DFT results

Task: estimate the r2SCAN+D3(BJ) result for AlBP₂ (space group R3m, No. 160).
Answer: volume 16 Å³ per atom

Q: What does HSE06@PBE give for YIn₂GaO₆ (space group R3, No. 146) (in the unit cell of BiIn₂GaO₆)?
A: The calculated band gap is 3.2 eV.

Q: What does DFT (LDA) give for Ta2WRu (space group P4/mmm) (+3% uniaxial strain along [110])?
A: The density of states within about 0.2 eV of the Fermi level is 0.456 states/eV per atom.

Q: What does GLLB-SC give for SnO2 (space group P3221) (remark: doubtful)?
A: The hole mass (harmonic mean over directions) is 3.227 m_e.

Q: What does MACE-MPA-0 (machine-learned potential) give for ZrNb5 (space group P2/m) (-0.75% uniaxial strain along [010])?
A: The energy relative to the unstrained cell is 0.167 meV/atom and the uniaxial stress, positive in tension is -0.376 GPa.

Task: estimate the DFT-PBEsol result for ordered Ta₁.₅Nb₀.₅O₅ (space group Pm, No. 6).
Answer: lattice constant a 6.790 Å, lattice constant b 3.861 Å, lattice constant c 7.685 Å, density 6.840 g/cm³, mean distance to the nearest neighbour 1.931 Å and β of the conventional cell 106.5 °

Q: What does DFT-PBEsol give for PbSc₂HfO₆ (space group P4/mmm, No. 123)?
A: The volume is 12 Å³ per atom.

Task: estimate the DFT-PBEsol result for CeAgCuGe₂ (space group I4̄m2, No. 119) (ε_biax = -1% in the (001) plane).
Answer: magnetic moment 0.2 μB per atom